Formula	Space group	Case	Method	Remark	Result
dissociative electron capture by gaseous GeBrI2 to give GeI2 + Br⁻	-	-	B2GP-PLYP-D3(BJ)//ωB97X-D3(BJ)	not checked against measurements	thermodynamic threshold energy at 0 K -1.56 eV
Si(110) with a monolayer of H (one on each outermost Si atom)	-	etch step (*Si)(*SiH)2SiF + HF(g) → (*SiH)2SiF2 + *SiH (HF breaking the Si-Si back bond), 1.25 nm² surface cell	RPBE//r2SCAN+rVV10	r2SCAN+rVV10 missed its lab check on barriers	barrier height ΔE‡ above the adsorbed pre-reaction complex 1.87 eV; ΔE_TS vs. isolated reactants 1.79 eV; reverse activation energy 2.45 eV
clean (100)-oriented TiN surface	-	reaction IMe → C5H7N2* + H* (by C-H scission, on the surface's metal atoms; IMe = 1,3-dimethylimidazol-2-ylidene), in-plane cell area 1.16 nm², pressure of the gas 10 Pa	transition-state theory on rev-vdW-DF2//r2SCAN+rVV10	this method missed its lab check on sticking probabilities; assumes that the H is carried off	log10 of the net rate per site in s⁻¹ at 150 °C, ignoring competing reactions -3.1; log10 of the net rate per site in s⁻¹ at 250 °C, ignoring competing reactions -1.1; log10 of the net rate per site in s⁻¹ at 350 °C, ignoring competing reactions -1.0; log10 of the net rate per site in s⁻¹ at 450 °C, ignoring competing reactions -0.9
interstitial H in amorphous In-Ga-Zn oxide (In:Ga:Zn = 1:3:6)	-	mean over samples	DD-PBE0 + transition-state theory with r2SCAN prefactors	a learned potential made the glass; the activation energy is too high, to judge by measurements	effective activation energy of defect diffusion, charge state +1, 100 to 400 °C 1.16 eV
gas-phase reaction Pt(CO)3(CNMe) → Pt(CO)2(CNMe) + CO	-	CNMe: methyl isocyanide	CCSD(T)//PBE0-D3(BJ)	not checked against measurements	bond dissociation enthalpy at 298 K 44.5 kJ mol⁻¹
hexagonal Si3N4	P63/m	β-Si3N4 type, pure shear stress on the (10-10) plane in the [-12-10] direction	HSE06 on r2SCAN geometries	on a coarse k-mesh that may miss the band edges	E_g at σ_max(r2SCAN) 3.49 eV
gaseous ZrF2(OH)	-	name: difluoro(hydroxo)zirconium	ωB97M-V//ωB97X-D3(BJ)	-	ΔE_relax (cation, neutral geometry → cation geometry) -0.28 eV; energy change of the anion on relaxation from the neutral geometry -0.05 eV
hexagonal GaN	P63mc	As solute atom at an N lattice site near the I2 SF on (0001), in the q = 0 charge state	r2SCAN	not checked against measurements	segregation energy at the site closest to the fault plane (negative = bound) -0.104 eV; Δγ per 1% of sites (dilute random solution estimate) -2.6 mJ/m²